DFT results

According to DFT-LDA, orthorhombic TiBrCl (Fddd, no. 70) (remark: doubtful: it includes the strain energy of another functional's geometry) has an E_f of -1.3 eV per atom.

According to DFT (PBE), orthorhombic ordered Sc0.5Ga0.5N (Imma, no. 74) (remark: doubtful: it includes the strain energy of another functional's geometry) has a ΔE relative to the R-3m configuration of 22.55 meV/atom.

According to r2SCAN meta-GGA, orthorhombic ordered PbS0.25Se0.25Te0.5 (Pmm2, no. 25) (-0.8% biaxial strain in the (001) plane) (remark: doubtful: the result may have an error that comes from the set-up or the analysis) has a conduction-band effective mass of 0.17 m0.

According to DFT (PBEsol), cubic ZnN2O6 (Pa-3, no. 205) (-1.5% biaxial strain in the (110) plane) has a crystal density of 3.033 g/cm^3, an average nearest-neighbor distance of 1.351 Å, a shortest N–neighbor distance in the first coordination shell of 1.257 Å, a longest N–neighbour distance in the first coordination sphere of 1.260 Å and a lattice strain Δd/d0 of the (110) planes of 1.547 %.

According to DFT (PBEsol), trigonal Al2Ti4CN (P-3m1, no. 164) has a volume per atom of 13 Å^3/atom.

According to DFT (PBE), trigonal ZrSi2Ge3 (P3m1, no. 156) (remark: doubtful: the gap is so narrow that the bands may be inverted) has a hole effective mass mh* harmonically averaged over directions of 0.254 m0.

According to DFT (PBE), tetragonal Co2Fe3 (P4/mmm, no. 123) has an E_f of -0.1 eV per atom.

According to r2SCAN meta-GGA, L12 InPt3 (Pm-3m, no. 221) (+1.6% biaxial strain in the (111) plane) has a DOS at the Fermi level of 0.742 states/eV per atom and an average Fermi velocity of 4.131 10⁵ m/s.

According to r2SCAN meta-GGA, cubic CuZr3 (Pm-3m, no. 221) has an E_f of 0.1 eV per atom.

According to DFT (PBE), a sheet of CuI (-1.5% uniaxial strain in its plane, at right angles to a shortest lattice vector) has an EA of 2.7 eV.

At the PET-MAD-S 1.6 (machine-learned potential) level, tetragonal ZnPbTe2 (I4/mcm, no. 140) shows a volume per atom of 29 Å^3/atom.

According to DFT-LDA, an isolated sheet of BiAgPCl (+2% biaxial strain in its plane) has a strain energy per atom of 3.308 meV/atom and a mean normal membrane stress (tension positive) of 0.622 N/m.